Calculated properties

r2SCAN+rVV10 gives C16H14I2N2 in P21/c an electron density-of-states effective mass of 5.7 m_0, a CB effective density of states at room temperature of 3.4e+20 cm⁻³, an energy separation to the next conduction band of 0.00 eV, a hole effective mass m_h* of 3.2 m_0, a m_dh* of 6.4 m_0 and a N_v at room temperature of 4e+20 cm⁻³.
r²SCAN predicts that Ga5ZnCo4 in P4/mmm has a density of states at the Fermi level of 0.27 per eV per atom.
r2SCAN+rVV10 predicts that EuCsS2 in R-3m has a centroid of the occupied S 3p PDOS (E_F = 0) of -1.50 eV.
r²SCAN predicts that Zn2Ru2SrB in P4/mmm has an average interband ε₂ between 800 and 2500 nm of 29.
r2SCAN+U predicts that MnCaO3 in I4/mmm has a magnetic moment per atom of 0.00 Bohr magnetons per atom.
r2SCAN+U gives MoGaBa2O6 in I4/mmm a mean Bader effective charge Q_B of Ba of 1.58 e, a mean Bader effective charge Q_B of Ga of 2.01 e, a mean Bader effective charge Q_B of Mo of 2.60 e and a mean Bader effective charge Q_B of O of -1.30 e.
r2SCAN with spin–orbit coupling predicts that Sr2CN2Br2 in C2/m has a valence-band spin splitting of 0.00 meV, a spin-splitting coefficient α_VB of 0.00 eV Å, a conduction-band spin splitting Δ_c of 0.00 meV and a conduction-band spin-splitting constant α of 0.00 eV Å.
r²SCAN predicts that Rh2ScSi in I4/mmm has a density of states at the Fermi level of 0.27 per eV per atom.
r²SCAN predicts that NbTl3O4 in Imm2 has a mean Tl Bader volume of 31.0 Å³, a mean Nb Bader volume of 11.8 Å³ and a mean O Bader volume of 16.6 Å³.
r²SCAN gives ScRuRhAl in Pmmm an unsigned quadrupole coupling constant (QCC) of Ru of 67.0 MHz, a highest Ru NQR frequency of 20.1 MHz, a V_zz at the Rh nucleus of -7.68 ×10²¹ V/m², an EFG asymmetry (Rh) of 0.07, a V_zz at the Al nucleus of -1.18 ×10²¹ V/m² and an EFG asymmetry (Al) of 0.69.
r²SCAN gives Tl2SiF6 in Fm-3m a splitting of the top two valence bands of 0.10 eV.
r²SCAN predicts that Al3Pt4La in R-3m has a NN Pt–Al separation of 2.50 Å and a NN La–Pt separation of 3.16 Å.
r²SCAN gives VTi2B2 in Immm a reflectivity at 450 nm of 47 %, a reflectivity at 550 nm of 51 %, a reflectivity at 633 nm of 51 % and a reflectivity at 650 nm of 51 %.
r²SCAN predicts that Co5Mn6Cr in Cmmm has a V_zz at the Cr nucleus of -0.19 ×10²¹ V/m², an EFG asymmetry (Cr) of 0.71, an unsigned quadrupole coupling constant (QCC) of Cr of 0.672 MHz and a highest Cr NQR frequency of 0.363 MHz.
r²SCAN predicts that ReU2Si3 in P63/mmc has an E_f of -0.42 eV/atom.
r²SCAN predicts that Fe3Se4S2 in Pm has a shear modulus μ of 108 GPa, a Young's modulus of 255 GPa, a negative ratio of transverse to axial strain of 0.18, a density ρ of 6.52 g/cm3, a bulk modulus (K) of 132 GPa and an elastic anisotropy (universal index) of 0.21.